DFT results

- gas-phase dissociation In(MeCp)Me → InMe + MeCp: PBE0-D3(BJ)//ωB97X-D3(BJ) (remark: not checked against measurements) BDE at 0 K 1.12 eV
- cleavage of the CH–I bond in gas-phase CHI: CCSD(T)//ωB97X-D3(BJ) (remark: not checked against measurements; a ground state's spin is unsure; spin-contaminated) BDE at 0 K 2.63 eV
- gas-phase dissociation dmbd → CH3C(CH2)CCH2 + CH3, parent molecule: 2,3-dimethyl-1,3-butadiene: ωB97M-V//ωB97X-D3(BJ) (remark: not checked against measurements) BDE at 0 K 3.83 eV
- homolytic cleavage of the Y–S bond in gaseous YS: ωB97M-V//ωB97X-D3(BJ) (remark: not checked against measurements; an atom's spin-orbit lowering may be too small) BDE at 0 K 5.13 eV
- gas-phase dissociation Ru(CO)4(PMe3) → Ru(CO)3(PMe3) + CO: ωB97M-V//ωB97X-D3(BJ) (remark: not checked against measurements) BDE at 0 K 1.44 eV
- gas-phase dissociation SnMeF3 → SnF3 + CH3: ωB97M-V//ωB97X-D3(BJ) (remark: not checked against measurements) BDE at 0 K 3.05 eV
- the gas-phase dissociation cyclohexanone → C6H9O (SMILES O=C1[CH]CCCC1) + H: B2GP-PLYP-D3(BJ)//ωB97X-D3(BJ) (remark: not checked against measurements) BDE at 0 K 3.81 eV
- gas-phase dissociation Ru(allyl)Br(CO)2 → Ru(allyl)(CO)2 + Br: r2SCAN-D4//ωB97X-D3(BJ) (remark: not checked against measurements) BDE at 0 K 2.77 eV
- cleavage of the TiCl₂(NCO)–Cl bond in gas-phase TiCl₃(NCO): B2GP-PLYP-D3(BJ)//ωB97X-D3(BJ) (remark: not checked against measurements) BDE at 0 K 4.06 eV
- gas-phase dissociation NsBu2 → CH3CH2CHNCH(CH3)CH2CH3 + CH3, parent molecule: di-sec-butylaminyl radical: PBE0-D3(BJ)//ωB97X-D3(BJ) (remark: not checked against measurements) BDE at 0 K 0.92 eV
- the gas-phase dissociation NbF4(NHMe) → NbF4 + NHMe: PBE0-D3(BJ)//ωB97X-D3(BJ) (remark: not checked against measurements) BDE at 0 K 3.20 eV
- cleavage of the IrBr–Br bond in gas-phase IrBr₂: ωB97M-V//ωB97X-D3(BJ) (remark: not checked against measurements; includes a large, rough spin-orbit shift) BDE at 0 K 3.27 eV
- gas-phase dissociation ZrCpBr2 → ZrCpBr + Br: B2GP-PLYP-D3(BJ)//ωB97X-D3(BJ) (remark: not checked against measurements) BDE at 0 K 4.55 eV
- the gas-phase dissociation Ti(MeCp)I3 → Ti(MeCp)I2 + I: ωB97M-V//ωB97X-D3(BJ) (remark: not checked against measurements; far from the other functionals) BDE at 0 K 1.91 eV
- gas-phase dissociation InMe2I → InMe2 + I: CCSD(T)//ωB97X-D3(BJ) (remark: not checked against measurements) BDE at 0 K 3.16 eV
- gas-phase dissociation Mo(NtBu)2(NH2) → Mo(NtBu)(NH2) + NtBu: PBE0-D3(BJ)//ωB97X-D3(BJ) (remark: not checked against measurements) BDE at 0 K 4.58 eV
- loss of the allyl radical from gaseous Co(C3H5): ωB97M-V//ωB97X-D3(BJ) (remark: not checked against measurements) BDE at 0 K 1.96 eV
- cleavage of the NiBr–Cl bond in gas-phase NiClBr: ωB97M-V//ωB97X-D3(BJ) (remark: not checked against measurements) BDE at 0 K 3.65 eV
- gas-phase dissociation Co(allyl)(CO) → Co(allyl) + CO: PBE0-D3(BJ)//ωB97X-D3(BJ) (remark: not checked against measurements) BDE at 0 K 2.03 eV
- the gas-phase dissociation SiFClBrI → SiFBrI + Cl: ωB97M-V//ωB97X-D3(BJ) (remark: not checked against measurements) BDE at 0 K 4.67 eV
- RuCl + CO dissociation channel of the isolated RuCl(CO) molecule: B2GP-PLYP-D3(BJ)//ωB97X-D3(BJ) (remark: not checked against measurements; a ground state's spin is unsure) BDE at 0 K 1.95 eV
- gas-phase dissociation Hf(NEtMe)3 → Hf(NEtMe)2 + NEtMe: B2GP-PLYP-D3(BJ)//ωB97X-D3(BJ) (remark: not checked against measurements) BDE at 0 K 3.88 eV
- the gas-phase dissociation ScI2 → ScI + I: ωB97M-V//ωB97X-D3(BJ) (remark: not checked against measurements; a ground state's spin is unsure) BDE at 0 K 3.66 eV
- gas-phase dissociation ZnMe(nPr) → ZnMe + nPr: B2GP-PLYP-D3(BJ)//ωB97X-D3(BJ) (remark: not checked against measurements) BDE at 0 K 2.85 eV